DFT results

K2NiF4-type Sr2HfO4 was studied in PBEsol, where its elastic stiffness constant C33 equals 249.7 GPa, its elastic stiffness constant C44 equals 62.90 GPa, its Hill-averaged Poisson ratio equals 0.262, its longitudinal sound speed in the polycrystalline material equals 5.968 km/s, its transverse sound velocity vt of the polycrystalline aggregate equals 3.392 km/s and its θD from elastic constants equals 455.3 K.
trigonal W2RuPd2Si4 in P3m1 was studied in PBEsol, where its elastic stiffness constant C33 equals 259.1 GPa, its elastic stiffness constant C44 equals 55.92 GPa, its Hill-averaged Poisson ratio equals 0.371, its longitudinal sound speed in the polycrystalline material equals 5.241 km/s, its transverse sound velocity vt of the polycrystalline aggregate equals 2.372 km/s and its θD from elastic constants equals 314.9 K.
tetragonal RhPd3Cu4 in I4/mmm was studied in PBEsol, where its elastic stiffness constant C33 equals 198.6 GPa, its elastic stiffness constant C44 equals 106.5 GPa, its Hill-averaged Poisson ratio equals 0.412, its longitudinal sound speed in the polycrystalline material equals 4.708 km/s, its transverse sound velocity vt of the polycrystalline aggregate equals 1.823 km/s and its θD from elastic constants equals 262.5 K.
rhombohedral Sc4Ag2CuAl in R-3m was studied in HSE06, where its elastic stiffness constant C33 equals 166.5 GPa, its elastic stiffness constant C44 equals 36.88 GPa, its Hill-averaged Poisson ratio equals 0.297, its longitudinal sound speed in the polycrystalline material equals 5.151 km/s, its transverse sound velocity vt of the polycrystalline aggregate equals 2.765 km/s and its θD from elastic constants equals 342.1 K.
Within HSE06, tetragonal W2Mn4GeSi in P4/mmm is found to have an elastic stiffness constant C33 of 534.5 GPa, an elastic stiffness constant C44 of 106.1 GPa, a Hill-averaged Poisson ratio of 0.286, a longitudinal sound speed in the polycrystalline material of 6.340 km/s, a transverse sound velocity vt of the polycrystalline aggregate of 3.469 km/s and a θD from elastic constants of 501.0 K.
Within HSE06, hexagonal HfZrAl in P6_3/mmc is found to have an elastic stiffness constant C33 of 202.7 GPa, an elastic stiffness constant C44 of 72.26 GPa, a Hill-averaged Poisson ratio of 0.264, a longitudinal sound speed in the polycrystalline material of 4.929 km/s, a transverse sound velocity vt of the polycrystalline aggregate of 2.793 km/s and a θD from elastic constants of 339.4 K.
Within PBEsol, tetragonal Zr3Te in I-4 is found to have an elastic stiffness constant C33 of 197.1 GPa, an elastic stiffness constant C44 of 38.26 GPa, a Hill-averaged Poisson ratio of 0.336, a longitudinal sound speed in the polycrystalline material of 4.792 km/s, a transverse sound velocity vt of the polycrystalline aggregate of 2.384 km/s and a θD from elastic constants of 283.5 K.
EuNiGa6 in P4/mmm was studied in r²SCAN, where its elastic stiffness constant C33 equals 147.3 GPa, its elastic stiffness constant C44 equals 39.11 GPa, its max. atomic spin moment ms equals 6.842 Bohr magnetons, its Hill-averaged Poisson ratio equals 0.280, its longitudinal sound speed in the polycrystalline material equals 4.322 km/s and its transverse sound velocity vt of the polycrystalline aggregate equals 2.389 km/s.
Within r²SCAN, ilmenite-type MgSnO3 in R-3 is found to have an elastic stiffness constant C33 of 249.7 GPa, an elastic stiffness constant C44 of 78.30 GPa, a Hill-averaged Poisson ratio of 0.275, a longitudinal sound speed in the polycrystalline material of 7.015 km/s, a transverse sound velocity vt of the polycrystalline aggregate of 3.908 km/s and a θD from elastic constants of 577.6 K.
Within r²SCAN, Ge4STe3 in R3m is found to have an elastic stiffness constant C33 of 33.20 GPa, an elastic stiffness constant C44 of 33.36 GPa, a Hill-averaged Poisson ratio of 0.237, a longitudinal sound speed in the polycrystalline material of 3.445 km/s, a transverse sound velocity vt of the polycrystalline aggregate of 2.023 km/s and a θD from elastic constants of 223.8 K.
Within HSE06, rhombohedral Y3C2 in R-3m is found to have an elastic stiffness constant C33 of 82.09 GPa, an elastic stiffness constant C44 of 0.76 GPa and a Hill-averaged Poisson ratio of 0.351.
Within GFN1-xTB (tight binding), trigonal ZrW2Se8 in P-3m1 is found to have an elastic stiffness constant C33 of 25.91 GPa, an elastic stiffness constant C44 of 21.02 GPa and a Hill-averaged Poisson ratio of 0.273.
Within PBEsol, tetragonal Sc3ZrPd2 in P4/mmm is found to have an elastic stiffness constant C33 of 116.1 GPa, an elastic stiffness constant C44 of 51.94 GPa, a Hill-averaged Poisson ratio of 0.324, a longitudinal sound speed in the polycrystalline material of 4.873 km/s, a transverse sound velocity vt of the polycrystalline aggregate of 2.487 km/s and a θD from elastic constants of 310.4 K.
Within PBEsol, SrCuGe in P63/mmc is found to have an elastic stiffness constant C33 of 82.19 GPa, an elastic stiffness constant C44 of 30.48 GPa, a Hill-averaged Poisson ratio of 0.294, a longitudinal sound speed in the polycrystalline material of 4.215 km/s, a transverse sound velocity vt of the polycrystalline aggregate of 2.277 km/s and a θD from elastic constants of 267.0 K.
Within PBEsol, rhombohedral Ta2Cu2C in R-3m is found to have an elastic stiffness constant C33 of 263.9 GPa, an elastic stiffness constant C44 of 93.09 GPa, a Hill-averaged Poisson ratio of 0.320, a longitudinal sound speed in the polycrystalline material of 4.872 km/s, a transverse sound velocity vt of the polycrystalline aggregate of 2.505 km/s and a θD from elastic constants of 352.1 K.
Within HSE06, TaW6Al in R-3m is found to have an elastic stiffness constant C33 of 498.3 GPa, an elastic stiffness constant C44 of 102.8 GPa, a Hill-averaged Poisson ratio of 0.314, a longitudinal sound speed in the polycrystalline material of 5.102 km/s, a transverse sound velocity vt of the polycrystalline aggregate of 2.659 km/s and a θD from elastic constants of 352.2 K.